Calculated properties

With hybrid DFT (HSE06), we obtain for hexagonal ordered Hf0.5Ti0.5Ni3 [P-6m2, hexagonal] (remark: doubtful: the average over energy may be far from the value at the Fermi level itself, and can even change the other way) an average DOS within approximately ±0.2 eV of the Fermi level of 0.228 states/eV per atom.